At the ωB97M-V//ωB97X-D3(BJ) level, the NH$_{2}$⁺ + MgCl + 2e⁻ fragmentation channel of gas-phase MgCl(NH$_{2}$) under electron impact (remark: not checked against measurements) shows a minimum energy thermochemically required for the reaction at 0 K of 14.72 eV.

According to CCSD(T)//ωB97X-D3(BJ), the gas-phase dissociative electron attachment e⁻ + AuCl → Au + Cl⁻ (remark: not checked against measurements) has a minimum energy thermochemically required for the reaction at 0 K of -0.64 eV.

According to ωB97M-V//ωB97X-D3(BJ), the gas-phase dissociative ionization e⁻ + ZrMeF2 → ZrF2 + CH3⁺ + 2 e⁻ (remark: not checked against measurements; a ground state's spin is unsure) has a minimum energy thermochemically required for the reaction at 0 K of 12.99 eV.

At the CCSD(T)//ωB97X-D3(BJ) level, the gas-phase DEA reaction TaHF$_{4}$ + e⁻ → TaF$_{4}$ + H⁻ (remark: not checked against measurements) shows a minimum energy thermochemically required for the reaction at 0 K of 2.21 eV.

According to r2SCAN-D4//ωB97X-D3(BJ), the gas-phase dissociative ionization e⁻ + SiMe2F2 → SiMeF2 + CH3⁺ + 2 e⁻ (remark: not checked against measurements) has a minimum energy thermochemically required for the reaction at 0 K of 14.02 eV.

According to ωB97M-V//ωB97X-D3(BJ), the gas-phase ion-pair formation e⁻ + WF5(OSiMe3) → WF5⁻ + OSiMe3⁺ (rearranged) + e⁻ (remark: not checked against measurements) has a minimum energy thermochemically required for the reaction at 0 K of 8.16 eV.

At the ωB97M-V//ωB97X-D3(BJ) level, gas-phase negative ion formation via e⁻ + AsI$_{3}$ → AsI$_{2}$⁻ + I (remark: not checked against measurements; a ground state's spin is unsure) shows a minimum energy thermochemically required for the reaction at 0 K of -0.36 eV.

At the r2SCAN-D4//ωB97X-D3(BJ) level, the gas-phase DEA reaction SiO$_{2}$ + e⁻ → SiO + O⁻ (remark: not checked against measurements) shows a minimum energy thermochemically required for the reaction at 0 K of 3.09 eV.

According to PBE0-D3(BJ)//ωB97X-D3(BJ), the gas-phase dissociative ionization e⁻ + Pt(CO)2(SMe2) → Pt(CO)2⁺ + Me2S + 2 e⁻ (remark: not checked against measurements) has a minimum energy thermochemically required for the reaction at 0 K of 9.85 eV.

At the PBE0-D3(BJ)//ωB97X-D3(BJ) level, the gas-phase dissociative ionization e⁻ + TiCpBr3 → TiBr3 + Cp⁺ + 2 e⁻ (remark: not checked against measurements) shows a minimum energy thermochemically required for the reaction at 0 K of 11.38 eV.

At the ωB97M-V//ωB97X-D3(BJ) level, the gas-phase EI fragmentation pathway CF3OCHF2 + e⁻ → CHF2OCF2 + F⁺ + 2e⁻ (parent molecule: difluoromethyl trifluoromethyl ether) shows a minimum energy thermochemically required for the reaction at 0 K of 22.92 eV.

According to ωB97M-V//ωB97X-D3(BJ), the gas-phase dissociative electron attachment e⁻ + Mo(C4H6)(CO)2 → Mo(CO)2⁻ + 1,3-C4H6 (ligand: butadiene) (remark: not checked against measurements) has a minimum energy thermochemically required for the reaction at 0 K of 1.88 eV.

According to r2SCAN-D4//ωB97X-D3(BJ), the gas-phase dissociative electron attachment e⁻ + Hf(CH2Ph)Cl3 → Hf(CH2Ph)Cl2⁻ (rearranged) + Cl (remark: not checked against measurements) has a minimum energy thermochemically required for the reaction at 0 K of 3.53 eV.

At the PBE0-D3(BJ)//ωB97X-D3(BJ) level, the gas-phase dissociative ionization e⁻ + EtCpH → C5H5⁺ (SMILES [C]1=CC=CC1) + C2H5 + 2 e⁻ (parent molecule: 1-ethylcyclopentadiene) (remark: a ground state's spin is unsure) shows a minimum energy thermochemically required for the reaction at 0 K of 12.81 eV.

At the PBE0-D3(BJ)//ωB97X-D3(BJ) level, dissociative ionization of gas-phase C$_{2}$H$_{3}$F by electron impact to give C$_{2}$H$_{3}$⁺ + F + 2e⁻ (parent molecule: fluoroethylene) shows a minimum energy thermochemically required for the reaction at 0 K of 13.94 eV.

According to ωB97M-V//ωB97X-D3(BJ), dissociative electron attachment to gas-phase GeH$_{3}$(NiPr$_{2}$) forming NiPr$_{2}$⁻ and GeH$_{3}$ (remark: not checked against measurements) has a minimum energy thermochemically required for the reaction at 0 K of 2.18 eV.

According to PBE0-D3(BJ)//ωB97X-D3(BJ), the gas-phase dissociative ionization e⁻ + VCl3(NHMe) → VCl2(NHMe) + Cl⁺ + 2 e⁻ (remark: not checked against measurements) has a minimum energy thermochemically required for the reaction at 0 K of 16.38 eV.

According to CCSD(T)//ωB97X-D3(BJ), the gas-phase dissociative ionization e⁻ + MoF5(NH2) → MoF4(NH2)⁺ + F + 2 e⁻ (remark: not checked against measurements; some of this molecule's thresholds have a large triples correction) has a minimum energy thermochemically required for the reaction at 0 K of 12.68 eV.

At the r2SCAN-D4//ωB97X-D3(BJ) level, the gas-phase electron-impact dissociative ionization MgF(NH$_{2}$) + e⁻ → F⁺ + Mg(NH$_{2}$) + 2e⁻ (remark: not checked against measurements) shows a minimum energy thermochemically required for the reaction at 0 K of 23.48 eV.

According to PBE0-D3(BJ)//ωB97X-D3(BJ), the gas-phase dissociative ionization e⁻ + Ta(SiMe3)Cl4 → Ta(SiMe3)Cl3 + Cl⁺ + 2 e⁻ (remark: not checked against measurements) has a minimum energy thermochemically required for the reaction at 0 K of 16.89 eV.

According to r2SCAN-D4//ωB97X-D3(BJ), the gas-phase ion-pair formation e⁻ + SnH2(NMe3) → SnH(NMe3)⁺ + H⁻ + e⁻ (remark: not checked against measurements) has a minimum energy thermochemically required for the reaction at 0 K of 7.98 eV.

At the ωB97M-V//ωB97X-D3(BJ) level, dissociative ionization of gas-phase CrO$_{2}$Br by electron impact to give CrO$_{2}$⁺ + Br + 2e⁻ (remark: not checked against measurements) shows a minimum energy thermochemically required for the reaction at 0 K of 12.63 eV.

At the B2GP-PLYP-D3(BJ)//ωB97X-D3(BJ) level, the gas-phase electron-impact dissociative ionization NbFCl$_{2}$ + e⁻ → Cl⁺ + NbFCl + 2e⁻ (remark: not checked against measurements) shows a minimum energy thermochemically required for the reaction at 0 K of 17.29 eV.

At the PBE0-D3(BJ)//ωB97X-D3(BJ) level, the gas-phase dissociative electron attachment e⁻ + AsH2(OSiMe3) → AsH(OSiMe3) + H⁻ (remark: not checked against measurements) shows a minimum energy thermochemically required for the reaction at 0 K of 2.24 eV.

According to ωB97M-V//ωB97X-D3(BJ), the gas-phase dissociative electron attachment e⁻ + Hnacnac → CH3NC(CH3)CHC(CH3)NH⁻ + CH3 (parent molecule: N,N'-dimethyl-2,4-pentanediimine (enamine)) (remark: not checked against measurements) has a minimum energy thermochemically required for the reaction at 0 K of 1.29 eV.

According to ωB97M-V//ωB97X-D3(BJ), the gas-phase DEA channel MnI(CO)$_{3}$ + e⁻ → MnI(CO)$_{2}$⁻ + CO (remark: not checked against measurements; the double hybrid and the other functionals disagree; a ground state's spin is unsure; spin-contaminated) has a minimum energy thermochemically required for the reaction at 0 K of -1.18 eV.

At the ωB97M-V//ωB97X-D3(BJ) level, the gas-phase dissociative ionization e⁻ + MoCp(allyl)(CO) → MoCp(allyl) + CO⁺ + 2 e⁻ (remark: not checked against measurements; a ground state's spin is unsure) shows a minimum energy thermochemically required for the reaction at 0 K of 15.92 eV.

According to r2SCAN-D4//ωB97X-D3(BJ), the gas-phase dissociative ionization e⁻ + TiF3(OH) → TiF2(OH)⁺ + F + 2 e⁻ (remark: not checked against measurements) has a minimum energy thermochemically required for the reaction at 0 K of 14.35 eV.

At the PBE0-D3(BJ)//ωB97X-D3(BJ) level, the gas-phase dissociative ionization e⁻ + TiPhCl3 → TiCl3⁺ + Ph + 2 e⁻ (remark: not checked against measurements) shows a minimum energy thermochemically required for the reaction at 0 K of 11.55 eV.

According to PBE0-D3(BJ)//ωB97X-D3(BJ), the gas-phase dissociative ionization e⁻ + CF3SF5 → SF4CF3⁺ (as loosely held pieces) + F + 2 e⁻ (parent molecule: trifluoromethylsulfur pentafluoride) (remark: not checked against measurements) has a minimum energy thermochemically required for the reaction at 0 K of 11.02 eV.

At the ωB97M-V//ωB97X-D3(BJ) level, the gas-phase dissociative electron attachment e⁻ + SeMe(SiH3) → Se(SiH3) + CH3⁻ (remark: not checked against measurements) shows a minimum energy thermochemically required for the reaction at 0 K of 2.56 eV.

According to ωB97M-V//ωB97X-D3(BJ), the gas-phase ion-pair formation e⁻ + SiMe2(tBu) → SiMe(tBu)⁺ + CH3⁻ + e⁻ (remark: not checked against measurements) has a minimum energy thermochemically required for the reaction at 0 K of 9.99 eV.